{"compound": "dissociative electron ionisation of isolated CH₂FCHF₂ to CHF₂CH₂⁺ + F + 2e⁻ (cation rearranged)", "system": "parent molecule: 1,1,2-trifluoroethane", "method": "CCSD(T)//ωB97X-D3(BJ)", "thermochemical reaction threshold ΔE(0 K) [eV]": 12.34}
{"compound": "Ta(NH)Br₃* → TaBr₃* + NH* on TaN(101̄1) (ε phase, N-term.)", "method": "harmonic transition-state theory on rev-vdW-DF2", "remark": "this method missed its lab check on barriers; the saddle has no imaginary mode on a rigid slab; the barrier may be too low, as DFT didn't follow the whole path", "log₁₀ of the forward rate constant kf (s⁻¹) at 200 °C": 6.2, "log₁₀ of the forward rate constant kf (s⁻¹) at 300 °C": 7.4, "log₁₀ of the forward rate constant kf (s⁻¹) at 400 °C": 8.2, "log10 of the reverse reaction rate per site in s⁻¹ at unit coverages and 300 °C": 5.6}
{"compound": "interstitial Co atom in porous organosilicate glass (SiCOH) with two methyls per three Si atoms", "system": "charge 0, mean over cells", "method": "HSE06 on r²SCAN geometries", "remark": "not checked against measurements; the glass is a bond-switching model; charge or spin leaves the guest in some cells; a saddle is unconfirmed; a lower path may be missing; an electronic state is unsure", "energy barrier to migrate 10 Å from the most stable site [eV]": 2.47}
{"compound": "AlH(CH₃)₂F* + RhF₅* → Rh(CH₃)F₅* + AlH(CH₃)F* on RhAl(110) (Al/Rh termination)", "method": "rev-vdW-DF2", "remark": "this method missed its lab check; a pose with a barely broken bond is lower; only an estimate, as no saddle converged", "activation barrier from reactants adsorbed at infinite separation [eV]": 0.86}
{"compound": "non-crystalline Ga-Zn oxide of metal composition Ga:Zn = 5:1", "system": "O atom (bonded to 3 Ga; 2.67 Å from the defect) at an O vacancy (charge +2; the missing O was bonded to 1 Ga and 2 Zn; nearest metals Ga at 2.3 Å, Zn at 2.9 Å, Ga at 2.9 Å, Zn at 2.9 Å and Ga at 3.3 Å)", "method": "DFT (r2SCAN)", "remark": "such values missed their lab check; a learned potential made the glass", "¹⁷O quadrupolar coupling constant C_Q [MHz]": 6.95, "electric-field-gradient (EFG) asymmetry η": 0.21}
{"compound": "methylated amorphous SiO₂ with 2.8 × 10¹⁴ Si-CH₃/cm² and 1.4 × 10¹⁴ OH/cm² (SiOCH model)", "system": "reaction Ru(PhEt)(Et-chd) → Ru(PhEt)* + Et-chd (Ru(PhEt)(Et-chd) = (1-ethyl-1,4-cyclohexadiene)(ethylbenzene)ruthenium) at a full inhibitor layer of (dimethylamino)trimethylsilane (bound by SiMe3(NMe2) + H* → SiC3H9* + C2H7N; 0.7 per nm²), 1.45 nm² cell, gas at 10 Pa", "method": "transition-state theory on ωB97M-V//r²SCAN+rVV10", "remark": "not checked against measurements; crowded by its periodic images; no saddle was found; one patch of a glass that a learned potential made; the products lie above the transition state; the slab may have a lower form; with estimated vibrations", "log10 of the net turnover frequency in s⁻¹ at 150 °C, neglecting competing reactions": -35.5, "log10 of the net turnover frequency in s⁻¹ at 250 °C, neglecting competing reactions": -28.7, "log10 of the net turnover frequency in s⁻¹ at 350 °C, neglecting competing reactions": -24.1}
{"compound": "amorphous Al2O3 with 7.2 OH per nm²", "system": "reaction [C5H7O2]* + WCl5 → Cl* + [C5H7O2]WCl4 at a full inhibitor layer of acetylacetone (enol) (bound by Hacac + OH* → C5H7O2* + H2O; 3.6 per nm²), 1.11 nm² cell, gas at 10 Pa", "method": "transition-state theory on HSE06-D3(BJ)//r²SCAN+rVV10", "remark": "not checked against measurements; from a constrained structure, not a true saddle; one patch of a glass that a learned potential made; the slab has a lower form; the true top may be higher; with estimated vibrations", "log10 of the net turnover frequency in s⁻¹ at 250 °C, neglecting competing reactions": -24.8, "log10 of the net turnover frequency in s⁻¹ at 400 °C, neglecting competing reactions": -19.4, "log10 of the net turnover frequency in s⁻¹ at 550 °C, neglecting competing reactions": -16.0}
{"compound": "CuAu-type InGaAs₂", "system": "silicon incorporated on the indium sublattice, an ordered alloy, in its lowest form at each charge", "method": "DFT (r2SCAN)", "remark": "not checked against measurements", "algebraically smallest eigenvalue of Pij, the elastic dipole tensor, in the +1 charge state with EF at the valence-band edge (positive if the crystal expands) [eV]": -8.0, "middle principal elastic dipole moment at charge +1, Fermi level at VBM (sign convention: positive expands the crystal) [eV]": -3.9, "maximum principal elastic dipole, charge +1, EF − E_VBM = 0 (positive for expansion) [eV]": -3.9}
{"compound": "bare (0001) face of ruthenium", "system": "reaction HfCp(NMe2)3 → Hf(C5H5)(NMe2)2* + NMe2* (HfCp(NMe2)3 = (cyclopentadienyl)tris(dimethylamido)hafnium) at a full inhibitor layer of thiophene (bound by thiophene → C4H4S*; 2.5 per nm²), less one molecule per cell,, 1.57 nm² cell, gas at 10 Pa", "method": "transition-state theory on rev-vdW-DF2//r²SCAN+rVV10", "remark": "not checked against measurements; no saddle was found; the product can fall back, so it assumes a further step that takes 1 s; the products lie above the transition state; with estimated vibrations", "log10 of the net turnover frequency in s⁻¹ at 150 °C, neglecting competing reactions": -19.0, "log10 of the net turnover frequency in s⁻¹ at 250 °C, neglecting competing reactions": -19.3, "log10 of the net turnover frequency in s⁻¹ at 350 °C, neglecting competing reactions": -19.4}
{"compound": "Cu₂O(100) with bridging OH at an areal density of 5.6/nm², standing in for copper's native oxide", "system": "reaction [C4H9S]* + Ru(EtCp)2 → EtCp* + [C4H9S]Ru(EtCp) (Ru(EtCp)2 = bis(ethylcyclopentadienyl)ruthenium) at a full inhibitor layer of butanethiol (bound by BuSH + OH* → C4H9S* + H2O; 5.6 per nm²), 1.43 nm² cell", "method": "optB88-vdW//r²SCAN+rVV10", "remark": "not checked against measurements; a surface atom is drawn up, over an unknown barrier; an inhibitor lifts off the surface, over an unknown barrier; crowded by its periodic images; from a constrained structure, not a true saddle", "ETS − EIS, with the adsorbed state as initial state (IS) [eV]": 6.19}
{"compound": "amorphous InGaZnO4 (cooled at 3 K/ps)", "system": "In atom (with a share of the trapped electrons; neighbours O at 2.15, 2.21, 2.22, 2.28 and 2.59 Å; nearest metal In at 2.96 Å; 1.9 Å from the defect) at an O vacancy (charge 0; the missing O was bonded to 2 In and 1 Zn; nearest metals In at 1.8 Å, In at 1.9 Å, Zn at 2.0 Å, Ga at 3.0 Å and Zn at 3.4 Å)", "method": "LAK ΔSCF on r²SCAN geometries", "remark": "not checked against measurements; a learned potential made the glass", "In 3d core-level shift (CLS) from the mean In binding energy in the pristine film [eV]": -0.08}
{"compound": "In2O3 (Ia-3) with W on 3.12% of the In sites (9.5×10²⁰ cm⁻³)", "system": "periodic array of neutral dopants, site beside 6 O, at the undoped r2SCAN lattice, site symmetry 2, no spin-orbit coupling", "method": "LAK on r²SCAN geometries", "remark": "not checked against measurements; another form is close in energy, and other methods may prefer it", "Fermi level position with respect to the conduction band edge (EF − Ec) [eV]": 1.144}
{"compound": "non-crystalline Ga-Zn oxide of metal composition Ga:Zn = 1:1", "system": "Zn atom (bonded to 4 O; 3.47 Å from the defect) at an O vacancy holding one H (charge -1; as H on metal; the missing O was bonded to 2 Ga and 2 Zn; nearest metals Zn at 1.9 Å, Ga at 2.1 Å, Ga at 2.1 Å, Zn at 2.2 Å and Zn at 3.2 Å)", "method": "DFT (r2SCAN)", "remark": "not checked against measurements; a learned potential made the glass; metals trap two of the electrons, and in HSE06 such forms are almost never as stable as charge +1; without the cell's charged background, about 0.2 eV higher per unit of positive charge; with the core hole its sign may differ", "Zn 1s binding energy shift in the initial-state approximation, relative to the Zn mean in the pristine film [eV]": -0.88, "initial-state Zn 1s core-level shift (CLS) from the same atom's binding energy in the pristine structure [eV]": -0.14}
{"compound": "amorphous multicomponent oxide with In, Ga and Zn cations in a mole ratio of 1:1:2", "system": "O atom (bonded to 1 In, 1 Ga and 2 Zn; 2.89 Å from the defect) at an O vacancy holding one H (charge -1; as H on metal; the missing O was bonded to 1 In, 1 Ga and 2 Zn; nearest metals Zn at 2.1 Å, In at 2.3 Å, Zn at 2.3 Å, Ga at 2.5 Å and Ga at 3.4 Å)", "method": "LAK on r²SCAN geometries", "remark": "such values missed their lab check; a learned potential made the glass; metals trap two of the electrons, and in HSE06 such forms are almost never as stable as charge +1; includes a lasting rearrangement of the glass", "¹⁷O quadrupolar coupling constant C_Q [MHz]": 3.64}
{"compound": "freestanding (111)-oriented film of R3-phase HfO₂ (5 cation layers thick)", "system": "indexed on a 5.1 × 5.1 × 5.1 Å cell, at +1.5% biaxial strain, bare, faces named by its polarization as cut", "method": "r²SCAN+rVV10", "remark": "not checked against measurements; the film left that phase as it relaxed, and what it became depends on the search", "half the slab's total excess 2D stress along the 7.24 Å lattice vector (tensile positive) [N/m]": -0.37, "excess in-plane normal force per unit width per face perpendicular to the 7.24 Å cell edge (positive in tension) [N/m]": 1.89, "magnitude of the excess shear stress per face along the 7.24 Å cell edge [N/m]": 1.38}
{"compound": "interstitial C solute at the (011) twin grain boundary in C54-type TiSi₂", "system": "0.88 solute atoms per nm², with a the shortest axis and c the longest", "method": "DFT (PBEsol)", "remark": "not checked against measurements", "segregation energy from the same sort of site in bulk TiSi₂ (negative if bound) at the most stable site [eV]": -0.17}
{"compound": "sulfur substituting for germanium in a free-standing black-phosphorus-like puckered GeS monolayer", "method": "r²SCAN+rVV10", "remark": "the same atoms are lower as another defect; not checked against measurements", "formation energy when neutral (from α-S and diamond-structure Ge) [eV]": 1.57, "formation energy in charge state 0 with the chemical potentials at the Ge-rich limit [eV]": 1.90, "formation energy in charge state 0 with the chemical potentials at the S-rich limit [eV]": 1.25}
{"compound": "fluorine substituting for oxygen in amorphous indium zinc oxide with In:Zn = 1:3", "system": "at an O site originally bonded to Zn at 1.95 Å, Zn at 2.00 Å, Zn at 2.03 Å, In at 2.05 Å", "method": "HISS", "remark": "a learned potential made the glass; not checked against measurements; one site in one model", "O vacancy filling energy relative to ½F₂ (q = 0 empty, q = +1 filled, EF at the CBM, negative if exothermic) [eV]": -3.98, "O vacancy filling energy relative to ½F₂ (q = +2 empty, q = +1 filled, EF at the CBM, negative if exothermic) [eV]": -4.90}
{"compound": "gas-phase reaction WO3 → WO2 + O", "method": "PBE0-D3(BJ)", "remark": "not checked against measurements", "bond dissociation enthalpy at 298 K [kJ/mol]": 583.5, "ΔS(298 K, 1 bar) for the reaction [J/(mol K)]": 145}
{"compound": "slab of orthorhombic Hf₀.₅Zr₀.₅O₂ between the (001) faces of two tungsten electrodes, with a further 6.0 O atoms per square nanometre", "system": "model's 20 O atoms bonded to two Zr and one Hf in the orthorhombic Hf0.5Zr0.5O2 in a stack", "method": "PBEsol on r²SCAN geometries", "remark": "atoms' shifts narrowly missed their lab check; one small model of the interface; the stack has a lower, rebuilt form; the shift's zero is unsure by a few tenths of an eV", "mean initial-state O 1s binding-energy shift (relative to the mean line 3 to 5.5 Å from the metal in the orthorhombic Hf0.5Zr0.5O2) [eV]": -0.27, "lowest initial-state O 1s binding-energy shift (relative to the mean line 3 to 5.5 Å from the metal in the orthorhombic Hf0.5Zr0.5O2) [eV]": -0.37, "highest initial-state O 1s binding-energy shift (relative to the mean line 3 to 5.5 Å from the metal in the orthorhombic Hf0.5Zr0.5O2) [eV]": -0.08}
{"compound": "gas-phase reaction Rh(C2H4)2(acac) → Rh(C2H4)(acac) + C2H4", "system": "acac: acetylacetonate", "method": "ωB97M(2)//PBE0-D3(BJ)", "remark": "not checked against measurements", "reaction enthalpy ΔrH at T = 298 K [kJ/mol]": 188.2}
{"compound": "an O vacancy with added N near the interface of amorphous Al2O3 on amorphous InGaZn4O7", "system": "2.2 Å into the amorphous InGaZn4O7 from interface 1", "method": "hybrid DFT (HSE06)", "remark": "one site in one model; the glass itself may hold the carrier; the passivant doesn't stay bonded at the defect; includes a wider rearrangement of the stack; this method missed its lab check", "+4/+3 trap level above the valence band edge of amorphous InGaZn₄O₇ [eV]": 0.74}
{"compound": "single Bi adatom on suspended graphene with a Stone–Wales (55-77) defect", "method": "RPBE on r²SCAN+rVV10 geometries", "remark": "the same calculation in r2SCAN+rVV10 missed its lab check", "binding energy at the global-minimum site with respect to the free atom, positive if bound [eV]": -0.23, "penetration transition-state energy vs. free atom [eV]": 8.51, "ΔE_min (ref. adatom on pristine sheet) [eV]": 0.11, "saddle-point energy for permeation through the sheet, relative to an adatom on the pristine sheet [eV]": 8.39}
{"compound": "MgO", "space_group": "Fm-3m", "system": "Ce on Mg's site, charge +2, no free-carrier scattering", "method": "r²SCAN + T-matrix and Boltzmann transport", "remark": "this method missed its lab check on dopants that give free carriers; the defect's scattering is probably a little low", "defect density threshold for 10% suppression of κph at room temperature [cm⁻³]": 1.4e+19, "defect density threshold for 50% suppression of κph at room temperature [cm⁻³]": 2.1e+20}